We ran transition-state theory on PBEsol with r2SCAN+rVV10's prefactor on a lone C ad-atom directly on GaN(10-10), with no layer in between (remark: the same calculation in r2SCAN+rVV10 missed its lab check on barriers; the adatom is metastable, as it's lower once it enters or rearranges the surface) and found that its adatom hop rate per path along the second-easiest diffusion direction at 25 °C is 6.1e-33 s⁻¹, its adatom hop rate per path along the second-easiest diffusion direction at 100 °C is 6.6e-24 s⁻¹, its adatom hop rate per path along the second-easiest diffusion direction at 250 °C is 1.4e-13 s⁻¹ and its adatom hop rate per path along the second-easiest diffusion direction at 400 °C is 7.5e-08 s⁻¹.

When a lone Mn ad-atom directly on AlN(10-10), with no layer in between is calculated with transition-state theory on rev-vdW-DF2 with r2SCAN+rVV10's prefactor (remark: the same calculation in r2SCAN+rVV10 missed its lab check on barriers; the search for paths was incomplete; a saddle lies slightly off the traced path; the prefactor is assumed, and may be tenfold off), the adatom hop rate per path along the second-easiest diffusion direction at 25 °C is 3.7e-09 s⁻¹, the adatom hop rate per path along the second-easiest diffusion direction at 100 °C is 5.7e-05 s⁻¹, the adatom hop rate per path along the second-easiest diffusion direction at 250 °C is 3.4 s⁻¹ and the adatom hop rate per path along the second-easiest diffusion direction at 400 °C is 1500 s⁻¹.

We ran transition-state theory on PBEsol with r2SCAN+rVV10's prefactor on a single W adatom on Cu(110) (remark: the same calculation in r2SCAN+rVV10 missed its lab check on barriers; the adatom is metastable, as it's lower once it enters or rearranges the surface; functionals disagree on its spin) and found that its adatom hop rate per path along the second-easiest diffusion direction at 25 °C is 2.3e-25 s⁻¹, its adatom hop rate per path along the second-easiest diffusion direction at 100 °C is 6.7e-18 s⁻¹, its adatom hop rate per path along the second-easiest diffusion direction at 250 °C is 2.2e-09 s⁻¹ and its adatom hop rate per path along the second-easiest diffusion direction at 400 °C is 0.00011 s⁻¹.